r2SCAN+rVV10 with HSE06 band edges run on TlInSe2(110) [I4/mcm]/Bi2O2Se(112) [I4/mmm] finished: valence band offset ΔEv (positive if lower in the substrate) = 0.877 eV, conduction band offset ΔEc (positive if lower in the substrate) = 0.877 eV
r2SCAN+rVV10 with HSE06 band edges run on GeTe(111) [Fm-3m]/Li2CN2(100) [I4/mmm] finished: valence band offset ΔEv (positive if lower in the substrate) = 1.88 eV, conduction band offset ΔEc (positive if lower in the substrate) = -2.75 eV
r2SCAN+rVV10 with HSE06 band edges run on PbS(110) [Fm-3m]/RuAl2(001) [Fddd] finished: valence band offset ΔEv (positive if lower in the substrate) = -0.777 eV, conduction band offset ΔEc (positive if lower in the substrate) = -0.927 eV
r2SCAN+rVV10 with HSE06 band edges run on BeO(10-10) [P63mc]/AlN(10-10) [P63mc] finished: valence band offset ΔEv (positive if lower in the substrate) = -1.86 eV, conduction band offset ΔEc (positive if lower in the substrate) = 2.09 eV
r2SCAN+rVV10 with HSE06 band edges run on TiO2(101) [I41/amd]/Ar(110) [Fm-3m] finished: valence band offset ΔEv (positive if lower in the substrate) = 2.72 eV, conduction band offset ΔEc (positive if lower in the substrate) = -4.10 eV
r2SCAN+rVV10 with HSE06 band edges run on P63/mmc LaSeF(10-10) on P63/mmc Sc2O2S(0001) finished: valence band offset ΔEv (positive if lower in the substrate) = 0.430 eV, conduction band offset ΔEc (positive if lower in the substrate) = -0.365 eV
r2SCAN+rVV10 with HSE06 band edges run on SrCl2(111) [Fm-3m]/MoTe2(0001) [P63/mmc] finished: valence band offset ΔEv (positive if lower in the substrate) = -3.07 eV, conduction band offset ΔEc (positive if lower in the substrate) = 2.37 eV
r2SCAN+rVV10 with HSE06 band edges run on Immm RbO(011) on I-42d AgAlTe2(101), fit 3 finished: valence band offset ΔEv (positive if lower in the substrate) = 0.612 eV, conduction band offset ΔEc (positive if lower in the substrate) = 2.15 eV
r2SCAN+rVV10 with HSE06 band edges run on Sc2Se3(001) [Fddd]/YAlO3(001) [Pnma] finished: valence band offset ΔEv (positive if lower in the substrate) = 3.45 eV, conduction band offset ΔEc (positive if lower in the substrate) = -2.65 eV
r2SCAN+rVV10 with HSE06 band edges run on CdSe(11-20) [P63mc]/SiO2(10-11) [P3221], fit 2 finished: valence band offset ΔEv (positive if lower in the substrate) = 3.12 eV, conduction band offset ΔEc (positive if lower in the substrate) = -3.29 eV
r2SCAN+rVV10 with HSE06 band edges run on PdSe2(001) [Pbca]/RuS2(100) [Pa-3] finished: valence band offset ΔEv (positive if lower in the substrate) = 1.27 eV
r2SCAN+rVV10 with HSE06 band edges run on Ag2SiS3(10-1) [P21/c]/MoS2(0001) [P63/mmc] finished: valence band offset ΔEv (positive if lower in the substrate) = -0.370 eV, conduction band offset ΔEc (positive if lower in the substrate) = 0.691 eV
r2SCAN+rVV10 with HSE06 band edges run on SrTiO3(100) [Pm-3m]/Si3N4(10-10) [P31c], fit 2 finished: valence band offset ΔEv (positive if lower in the substrate) = -0.498 eV, conduction band offset ΔEc (positive if lower in the substrate) = -3.31 eV
r2SCAN+rVV10 with HSE06 band edges run on WSe2(0001) [P63/mmc]/ScAl3N4(010) [Cm] [wurtzite (11-20)] finished: valence band offset ΔEv (positive if lower in the substrate) = 0.999 eV, conduction band offset ΔEc (positive if lower in the substrate) = -2.63 eV
r2SCAN+rVV10 with HSE06 band edges run on Cu2MgSiSe4(010) [Pmn21]/Ca2AsI(0001) [R-3m] finished: valence band offset ΔEv (positive if lower in the substrate) = -0.310 eV, conduction band offset ΔEc (positive if lower in the substrate) = -0.298 eV
r2SCAN+rVV10 with HSE06 band edges run on Sr3V2O8(01-12) [R-3m]/InN(10-10) [P63mc] finished: valence band offset ΔEv (positive if lower in the substrate) = -2.78 eV, conduction band offset ΔEc (positive if lower in the substrate) = 1.77 eV
r2SCAN+rVV10 with HSE06 band edges run on CdSe(10-10) [P63mc]/Xe(100) [Fm-3m], fit 3 finished: valence band offset ΔEv (positive if lower in the substrate) = 1.92 eV, conduction band offset ΔEc (positive if lower in the substrate) = -3.59 eV
r2SCAN+rVV10 with HSE06 band edges run on Pm-3m SrMnO3(111) on Fdd2 PtF4(010) finished: valence band offset ΔEv (positive if lower in the substrate) = 0.224 eV, conduction band offset ΔEc (positive if lower in the substrate) = -1.13 eV
r2SCAN+rVV10 with HSE06 band edges run on TiO2(101) [P42/mnm]/SrSb2O6(10-11) [P-31m], fit 2 finished: valence band offset ΔEv (positive if lower in the substrate) = 1.34 eV, conduction band offset ΔEc (positive if lower in the substrate) = -0.144 eV
r2SCAN+rVV10 with HSE06 band edges run on Ge(111) [Fd-3m]/RuSi(100) [P213] finished: valence band offset ΔEv (positive if lower in the substrate) = 0.0941 eV, conduction band offset ΔEc (positive if lower in the substrate) = 0.0687 eV
r2SCAN+rVV10 with HSE06 band edges run on P-3m1 MgBr2(0001) on Fd-3m Ge(111) finished: valence band offset ΔEv (positive if lower in the substrate) = -3.42 eV, conduction band offset ΔEc (positive if lower in the substrate) = 1.37 eV
r2SCAN+rVV10 with HSE06 band edges run on KH(100) [Fm-3m]/BaNb2O6(021) [C2221] finished: valence band offset ΔEv (positive if lower in the substrate) = 2.25 eV, conduction band offset ΔEc (positive if lower in the substrate) = 2.41 eV
r2SCAN+rVV10 with HSE06 band edges run on Bi2Ti4O11(20-1) [C2/c]/Si(111) [Fd-3m], fit 3 finished: valence band offset ΔEv (positive if lower in the substrate) = -2.42 eV, conduction band offset ΔEc (positive if lower in the substrate) = 0.0181 eV
r2SCAN+rVV10 with HSE06 band edges run on SrTe(100) [Fm-3m]/MoO3(100) [Pnma] finished: valence band offset ΔEv (positive if lower in the substrate) = 3.03 eV, conduction band offset ΔEc (positive if lower in the substrate) = 2.02 eV
r2SCAN+rVV10 with HSE06 band edges run on SiB3(010) [Imma]/BiOI(001) [P4/nmm] finished: valence band offset ΔEv (positive if lower in the substrate) = 1.74 eV, conduction band offset ΔEc (positive if lower in the substrate) = 1.92 eV
r2SCAN+rVV10 with HSE06 band edges run on ScN(100) [Fm-3m]/ZnO(10-10) [P63mc] finished: valence band offset ΔEv (positive if lower in the substrate) = 1.77 eV, conduction band offset ΔEc (positive if lower in the substrate) = 0.176 eV
r2SCAN+rVV10 with HSE06 band edges run on ZnGeP2(110) [I-42d]/CaCN2(01-12) [R-3m] finished: valence band offset ΔEv (positive if lower in the substrate) = 2.16 eV, conduction band offset ΔEc (positive if lower in the substrate) = -0.827 eV
r2SCAN+rVV10 with HSE06 band edges run on Sb2S3(100) [Pnma]/LaTaO4(001) [P21/c] finished: valence band offset ΔEv (positive if lower in the substrate) = 2.18 eV, conduction band offset ΔEc (positive if lower in the substrate) = -1.03 eV
r2SCAN+rVV10 with HSE06 band edges run on CaO(100) [Fm-3m]/Si(100) [Fd-3m] finished: valence band offset ΔEv (positive if lower in the substrate) = -3.29 eV, conduction band offset ΔEc (positive if lower in the substrate) = 0.905 eV
r2SCAN+rVV10 with HSE06 band edges run on NaNO3(10-14) [R-3c]/GaN(10-10) [P63mc], fit 2 finished: valence band offset ΔEv (positive if lower in the substrate) = -2.23 eV, conduction band offset ΔEc (positive if lower in the substrate) = -0.301 eV
r2SCAN+rVV10 with HSE06 band edges run on CaMg2Sb2(0001) [P-3m1]/MoS2(0001) [P63/mmc] finished: valence band offset ΔEv (positive if lower in the substrate) = 1.12 eV, conduction band offset ΔEc (positive if lower in the substrate) = 0.849 eV
r2SCAN+rVV10 with HSE06 band edges run on Fd-3m MgAl2O4(111) on Pnna BiNbO4(010) finished: valence band offset ΔEv (positive if lower in the substrate) = -0.727 eV, conduction band offset ΔEc (positive if lower in the substrate) = 2.40 eV